Computed values

1. amorphous SiO2 with 4.1 × 10¹⁴ OH groups/cm², reaction O-H* + O-GeBr3* → (O)2GeBr2* + HBr (later ligand exchange; following O-H* + GeBr4 → O-GeBr3* + HBr; the grafted Ge is bonded to one O of the surface), 1.45 nm² surface cell: r²SCAN+rVV10 (remark: this method missed its lab check on barriers; one patch of a glass that a learned potential made) activation energy Ea 1.17 eV, ΔE‡_rev (adsorbed products → TS) 0.46 eV
2. diffusion of the pair of substitutional Nb and a vacancy on Al sites along the Σ5 (210)[001] symmetric tilt grain boundary in L12 Al3Sc: RPBE (remark: not checked against measurements) ΔEm ([001]) 0.84 eV, ΔEm ([1-20]) 1.37 eV, minimum migration barrier over directions, relative to the bulk value -0.50 eV, migration barrier in the easiest direction minus the bulk's, plus the segregation energy -1.61 eV
3. amorphous In-Zn mixed oxide with a molar In-to-Zn ratio of 5:1, In atom (bonded to 6 O at 2.10 to 2.42 Å), quenched structure 3, no defects: HSE06 on r²SCAN geometries (remark: such values missed their lab check, which had only other elements; a learned potential made the glass; the sign means little, as η is near 1) ¹¹⁵In nuclear quadrupole coupling constant (C_Q) 114 MHz
4. β-Ga2O3 in C2/m, Mg on Ga's site next to S on O's site, charge 0, spin 1/2, on the O site with 3 Ga at a mean 1.91 Å and the Ga site with 6 O at a mean 2.00 Å, about C1 symmetry, nucleus: Ga with 3 O at 1.81 to 1.83 Å and 1 S at 2.21 Å, 2.21 Å from the atom with the most spin: PBEsol on HSE06 geometries (remark: this charge is never the stable one) ⁶⁹Ga nuclear quadrupole coupling eQV_zz/h 21.7 MHz, site spin magnetisation (Voronoi-cell integration) 0.003 electrons
5. MgF2(s) in P42/mnm, etch reaction MgF2(s) + CF3COOH(g) → MgF(CF3COO)(g) + HF(g): RPBE//r²SCAN+rVV10 (remark: only r2SCAN+rVV10 has a lab check's verdict) overall energy of reaction per atom etched 2.71 eV
6. the gas-phase silylation Rh(acac)(cod) + SiH2Cl2 → Rh(SiHCl2)(cod) + Hacac, Hacac: acetylacetone (enol), acac: acetylacetonate, cod: 1,5-cyclooctadiene: transition-state theory with Eckart tunneling on ωB97M-V//ωB97X-D3(BJ) (remark: not checked against measurements) log10 of the bimolecular rate constant in cm³/(molecule·s) at 100 °C (high-pressure limit) -24.7, log10 of the bimolecular rate constant in cm³/(molecule·s) at 200 °C (high-pressure limit) -22.6, log10 of the bimolecular rate constant in cm³/(molecule·s) at 300 °C (high-pressure limit) -21.2, log10 of the bimolecular rate constant in cm³/(molecule·s) at 400 °C (high-pressure limit) -20.2
7. interstitial O atom in the vicinity of the a-Hf0.5Zr0.5O2/a-SiO2 interface, 1.2 Å into a-Hf0.5Zr0.5O2 from interface 1, 3 Zr neighbours at q = +1, 3 Zr neighbours at q = -2, EF = E_VBM(a-Hf0.5Zr0.5O2), vs. O2 molecules: HSE06 (remark: one site in one model; includes a wider rearrangement of the stack; the defect moves or rebonds away from this site; not converged with the cell's size; not checked against measurements) E^f (q = +1) 1.08 eV, E^f (q = 0) 1.17 eV
8. wurtzite AlN in #186, carbon–scandium defect pair (C_N–Sc_Al), net charge +3 e: r2SCAN (remark: such values missed their lab check, which had only other elements; an unsure alignment) initial-state ΔBE(Al 2p) vs. defect-free crystal (single atom at r = 2.3 Å from defect center) 1.14 eV, initial-state ΔBE(Al 2p) vs. defect-free crystal (single atom at r = 2.5 Å from defect center) 1.72 eV, initial-state ΔBE(Al 2p) vs. defect-free crystal (single atom at r = 2.7 Å from defect center) 2.02 eV, initial-state ΔBE(Al 2p) vs. defect-free crystal (single atom at r = 3.5 Å from defect center) 1.74 eV, initial-state ΔBE(Al 2p) vs. defect-free crystal (single atom at r = 3.9 Å from defect center) 1.62 eV, initial-state ΔBE(Al 2p) vs. defect-free crystal (single atom at r = 5.3 Å from defect center) 1.75 eV
9. β-Si3N4(0001) with 6.0 Cl and 6.0 NH per nm², etch step (*N)2(*NH)SiCl + HCl(g) → (*N)(*NH)SiCl2 + *NH (HCl breaking the Si-N back bond (to *N)), 1.50 nm² cell: RPBE//r²SCAN+rVV10 (remark: r2SCAN+rVV10 missed its lab check on barriers; a higher saddle may lie on the way; the saddle covers only a later part of the step; the saddle may be that of another motion) forward barrier from the adsorbed state 3.31 eV, transition-state energy relative to the separated reactants 3.34 eV
10. layered hexagonal AlN co-doped with 16.7 cat% Mg and 16.7 cat% Ge, held flat, unstressed, disorder represented by a single Al32Mg8Ge8N48 quasirandom cell: r2SCAN (remark: not checked against measurements) total energy relative to the wurtzite structure 261.2 meV per formula unit
11. reaction Ni(dmap)2* → Ni(dmap)* + dmap* on Ni/Si-terminated NiSi(111) precovered with 1.3 dmap per nm², 1.54 nm² cell, dmap: 1-dimethylamino-2-propoxide: r²SCAN+rVV10//rev-vdW-DF2 (remark: the same calculation in rev-vdW-DF2 missed its lab check on clean surfaces' barriers; an earlier saddle may be higher) transition-state energy relative to the adsorbed reactant 0.53 eV, transition-state energy relative to the gas-phase reactant -3.97 eV, change in apparent activation energy relative to the clean surface, both measured from the gas phase 0.71 eV
12. Rh in #225, Ru_Rh + O_i defect complex, 108-atom host supercell: r2SCAN (remark: not checked against measurements; only an order of magnitude, with no vibrational entropy) log10 of the equilibrium association constant K = [XY]/([X][Y]) in dilute solution at 100 °C (pair and free-solute concentrations per host atom) 2.5, log10 of the equilibrium association constant K = [XY]/([X][Y]) in dilute solution at 400 °C (pair and free-solute concentrations per host atom) 1.8
13. cassiterite (SnO2), nitrogen–niobium defect pair (N_O–Nb_Sn), lowest formation energy configuration for each q: DD-r²SCAN (remark: the pair may not be bound; the supercell may bias an open shell's anisotropy; not checked against measurements) lowest eigenvalue of the elastic dipole tensor in charge state +1, with the Fermi level at the VBM (positive for lattice expansion) -0.6 eV, P2 (principal elastic dipole components ordered P1 ≤ P2 ≤ P3, positive = expansive), q = +1, EF = E_VBM 2.3 eV, elastic dipole tensor, max. principal value (q = +1, EF at VBM, > 0 for expansion) 2.3 eV
14. amorphous In-Zn oxide (In:Zn = 1:5), O atom (bonded to 2 In and 3 Zn; 3.03 Å from the defect) at interstitial H (charge -1; as H on metal; nearest metals In at 1.8 Å, Zn at 2.7 Å, In at 2.8 Å, Zn at 2.9 Å and Zn at 2.9 Å): r2SCAN (remark: such values missed their lab check; a learned potential made the glass; usually not the lowest form at this charge; includes a lasting rearrangement of the glass) ¹⁷O QCC (C_Q) -1.28 MHz, quadrupolar asymmetry parameter ηQ 0.51
15. Nb4N3 in I4/mmm, H migration by the interstitial mechanism, at the highest saddle for diffusion in three dimensions, H next to 1 N: r2SCAN energy ħω of the lower of the two H modes transverse to the diffusion path (frozen lattice) 205 meV, higher vibrational energy ħω of H perpendicular to the migration path (host atoms fixed) 345 meV
16. an O vacancy with added F near the interface of SiO2 on the polar faces of GaN, 1.2 Å into the amorphous SiO2 from interface 1, the Ga face, (0001), of GaN against SiO2: HSE06 (remark: one site in one model) net magnetic moment (spin only) in charge state -1 0.00 μB, nearest-neighbour distance of the F atom (F–Si), q = -1 1.706 angstrom, IAO charge on the fluorine atom (q = -1) -0.46 e
17. zincblende InP, beryllium–silicon defect pair (Be_In–Si_In), net charge 0 e: r2SCAN (remark: such values missed their lab check, which had only other elements; one k-point can split like atoms by about 0.3 eV) initial-state ΔBE(P 2p) vs. defect-free crystal (single atom at r = 1.2 Å from defect center) 0.27 eV, mean P 2p BE shift vs. defect-free bulk in the initial-state approximation (2 atoms 3.1 Å from the defect centre, lower-valued of 2 groups at this distance) -0.21 eV, mean P 2p BE shift vs. defect-free bulk in the initial-state approximation (2 atoms 3.1 Å from the defect centre, higher-valued of 2 groups at this distance) 0.40 eV, initial-state In 3d core-level binding-energy shift relative to the perfect crystal, averaged over 4 atoms 3.5 Å from the defect center 0.10 eV, initial-state P 2p BE shift vs. pristine bulk (one atom at 4.1 Å from the defect center, lower-valued of 2 distinct environments there) -0.19 eV, P 2p BE(defective) − BE(pristine), initial state only, single atom, higher-valued of 2 kinds of site at 4.1 Å from the defect centre 0.47 eV
18. amorphous In-Zn mixed oxide with a molar In-to-Zn ratio of 1:3, random atom, defect-free: HSE06 ΔSCF on r²SCAN geometries (remark: not checked against measurements; a learned potential made the glass) mean In 3d core-level binding-energy shift over 14 sites (relative to the In mean in the defect-free film) 0.02 eV, ΔBE(In 3d) relative to the In mean in the defect-free film (min of 14 sites) -0.28 eV, Eb(In 3d, highest of 14 sites) − Eb(In 3d, defect-free film mean) 0.44 eV, In 3d XPS BE shift variability between sites (1 SD, n = 14) 0.19 eV, average In 3d binding energy shift of the 5 In atoms coordinated by 5 O, with respect to the In average in the defect-free film -0.03 eV, average In 3d binding energy shift of the 9 In atoms coordinated by 6 O, with respect to the In average in the defect-free film 0.05 eV
19. monoclinic ZrO2 in #14, hafnium–niobium defect pair (Hf_Zr–Nb_Zr), charge -1, spin 1, about C1 symmetry, nucleus: O with 3 Zr at 2.15 to 2.23 Å and 1 Nb at 2.28 Å, 2.28 Å from the atom with the most spin: r²SCAN on HSE06 geometries (remark: in a test radical the isotropic part was over 25% off the all-electron value) ¹⁷O Fermi contact term -1.64 MHz, A_dip(¹⁷O) (A∥ = A_iso + 2A_dip) 1.38 MHz
20. Ti2AlC in #194, vacancy-mediated vanadium diffusion, initial configuration V on Al site plus V(Al), ground-state pair has V shifted to the Ti site: PBEsol on r²SCAN geometries (remark: not checked against measurements; an upper bound; activation energies built on it missed their lab check) barrier to migration parallel to the (001) plane 1.36 eV, E_saddle,max (solute hops) − E_min (solute–vacancy pair) 1.12 eV
21. Ru(dmbd)(CO)3 adsorbed on Al-terminated RuAl(100) precovered with 1.9 CH3CH(CH2)CH3 per nm², 1.61 nm² cell, dmbd: 2,3-dimethylbutadiene: r²SCAN+rVV10//rev-vdW-DF2 (remark: the same calculation in rev-vdW-DF2 missed its lab check on clean surfaces) energy of adsorption (negative = exothermic) -1.42 eV, weakening of adsorption relative to the clean surface (positive if weaker) -0.18 eV
22. rhombohedral perovskite LaAlO3, cobalt substituting for aluminum (Co_Al), N↑ − N↓ equivalent to 0 μB at q = 0 and 1 μB at q = -1, higher-lying local minimum at q = -1: DD-r²SCAN (remark: a lower electronic state was found; such values missed their lab check) vertical emission energy for radiative electron capture at charge state 0 1.34 eV, vertical optical transition energy for electron ionization at q = -1 4.20 eV, vertical luminescence energy for valence-band hole capture, initial defect charge -1 2.04 eV, vertical photoionisation energy for hole release from charge state 0 4.90 eV
23. Bi3SbTe6 in #166, interstitial molybdenum (Mo_i), ordered alloy, chemical potentials referenced to the elemental phases: rev-vdW-DF2 with HSE06 band edges (remark: a lower state may be missing; not checked against measurements) formation energy (EF = Eg/2) 2.12 eV, stable charge state q at midgap EF 2 e
24. bare Ir(111), band of the antisymmetric Ru-C stretch of CH bonded to two C and Ru (mixed with the skeletal bend at CH bonded to two C and Ru; 2 modes per cell) at the reacting site after the step RuCp2 → Ru(C5H5)* + C5H5*, 1.0 nm² cell: rev-vdW-DF2 (remark: not checked against measurements; the product may have lower forms) out-of-plane IR intensity per cell 0.0 km/mol